First-principles data

According to rVV10, C₂H₉N₄O₄Sb (Cc) has an electron effective mass m* of 1.86 m_0.
At the DFT-PBEsol level, indium oxide (In₂O₃) (C2/m) shows an electron effective mass m* of 0.12 m_0. Experiment gives In2O3 (Ia-3) an electron mass of 0.3 m_e (crystalline).
According to TM, Na₂AlGaSSe₃ (P1) has an electron effective mass m* of 0.25 m_0.
At the mBEEF level, Ca2BiNbO6 (C2/m) (-3% uniaxial strain along [010], other dimensions held) (remark: doubtful) shows an electron effective mass m* of 0.48 m_0.
According to r2SCAN+D3(BJ), C₄H₁₂F₄O₂Se₂Sn₂ (P1̄) (remark: doubtful) has an electron effective mass m* of 1.59 m_0.
At the rVV10 level, C₇H₈N₄Te (P2₁) (remark: doubtful) shows an electron effective mass m* of 4.48 m_0.
At the DFT (LDA) level, C₂₂H₂₄S₂ (P1̄) (remark: doubtful) shows an electron effective mass m* of 4.77 m_0.
According to DFT-PBEsol, brownmillerite Sr₂In₂O₅ (-1.5% uniaxial strain along [010]) has an electron effective mass m* of 0.30 m_0.
According to DFT (LDA), a two-dimensional crystal of Zr₃TeSeS₄ (remark: doubtful) has an electron effective mass m* of 0.39 m_0.
At the DFT (LDA) level, SnWO₅ (C2) (+3% uniaxial strain along [010]) shows an electron effective mass m* of 1.28 m_0.
According to SCAN, Sr₃In₃Ge₂TaO₁₄ (P321) has an electron effective mass m* of 0.41 m_0.
According to r2SCAN+D3(BJ), InGaS₃ (Cmc2₁) (-0.5% uniaxial strain along [001]) has an electron effective mass m* of 0.24 m_0.
According to rVV10, C₂₈H₁₂F₄N₄O₂S₂ (P1̄) (at 4 GPa) (remark: doubtful: the gap is so narrow that the bands may be inverted) has an electron effective mass m* of 1.28 m_0.
According to DFT-PBEsol, indium vanadate-III (+3% biaxial strain in the (001) plane, other dimensions held) has an electron effective mass m* of 1.94 m_0.
According to DFT-r2SCAN, LaAlP₂O₆ (R3̄m) (at 10 GPa) (remark: doubtful) has an electron effective mass m* of 4.07 m_0.
At the DFT-PBEsol level, Zr₃HfO₈ (Pmm2) (+3% shear strain between [100] and [010]) shows an electron effective mass m* of 0.77 m_0.